First-principles data

compound, space group, functional, calculated offset of the lowest direct bandgap above the fundamental bandgap with the GLLB-SC functional [eV]
BaNi4O8, R-3m, GLLB-SC, 0.00